DFT results

compound	symmetry	functional	result
Na3NiCr2S6	C2/m	r2SCAN shifted to the HSE06 gap	refractive index at 589 nm (along b) 2.64; refractive index at 589 nm (at 6° from c) 2.90; refractive index at 589 nm (nearly perpendicular to the bc plane) 3.51
C3H12NNaO8P2	P-1	r2SCAN+rVV10 shifted to the HSE06 gap	refractive index at 589 nm (at 36° from c) 1.58; refractive index at 589 nm (at 45° from b) 1.58; refractive index at 589 nm (at 32° from a) 1.59
cesium cerium actinium selenide Cs3Ce2AcSe6	C2/m	r2SCAN+rVV10 shifted to the HSE06 gap	refractive index at 589 nm (perpendicular to the ab plane) 2.05; refractive index at 589 nm (along a) 2.12; refractive index at 589 nm (along b) 2.12
calcium indium phosphide Ca11InP9	Iba2	r2SCAN shifted to the HSE06 gap	refractive index at 589 nm (along a) 3.38; refractive index at 589 nm (along b) 3.47; refractive index at 589 nm (along c) 3.46